## La2 O4 Zn1 (Cmce)
DFT-HSE06 results
calculated direct gap Eg^dir: 3.28 eV

## Nb3 Ta4 (R-3m)
r2SCAN+D4, for the best-conducting or the mean polarisation results
remark: above a zero of ε1 at 2.09 eV that is too damped to count
energy of the lowest-lying plasmon mode for the most conducting or the mean polarization: 13.87 eV

## Gd3 O6 Y1 (Ia-3)
HSE06, on the structure from r2SCAN results
high-frequency dielectric constant: 3.69

## orthorhombic calcium manganese oxide (001) surface
r2SCAN+U results
surface energy: 1.40 J/m2

## Al4 Ge1 O8 (C2/m)
DFT-HSE06 results
calculated band gap: 5.99 eV

## Cd1 Te2 Zn1 (I-42d)
DFT-HSE06 results
atomic volume: 32.0 Å³/atom

## Au1 Cd1 O2 (P-1)
DFT-HSE06 results
calculated band gap: 2.23 eV

## La8Co3 (R-3)
DFT-r2SCAN results
atomic volume: 30.6 Å³/atom

## Ga1 Si1 Sr2 Zn2 (Fmmm)
r2SCAN+rVV10 results
atomic volume: 24.4 Å³/atom

## mercury hydroxyfluoride (P2_12_12_1)
DFT-HSE06 results
calculated direct gap Eg^dir: 3.06 eV
calculated SOC-corrected band gap: 2.62 eV

## Al4 C5 Zr2 (R-3m)
DFT-r2SCAN results
RMS Fermi velocity vF,rms: 3.71 10⁵ m/s
intraband plasma frequency for a-axis polarisation: 2.74 eV
plasma energy along the b direction: 2.74 eV
plasma frequency for light polarized along c: 1.07 eV

## Mn5 O8 (201) surface (C2/m)
r2SCAN+U results
remark: perhaps lowered by a distortion
surface energy: 1.05 J/m2

## Cu2 S1 Si1 Te3 Zn1 (101) surface (P1)
DFT-r2SCAN results
surface energy: 0.35 J/m2

## Al2 Pb1 S4 (I422)
DFT-HSE06 results
smallest vertical energy difference, up to 5 eV, between the electron band and the next band near the conduction band edge in HSE06: 0.63 eV

## B1 Ga1 Pt3 (130) surface (Cmcm)
DFT-r2SCAN results
workfunction: 5.07 eV

## Mg2 N2 Zn1 (I4/mmm)
DFT-r2SCAN results
shear modulus: 63 GPa
Young modulus: 162 GPa